First-principles data

According to rev-vdW-DF2, Ni(CH3N(CH3)CH2CHN(CH3)CH3) adsorbed on Al-terminated NiAl(100) has a nickel–nitrogen bond length in the adsorbate of 2.02 Å.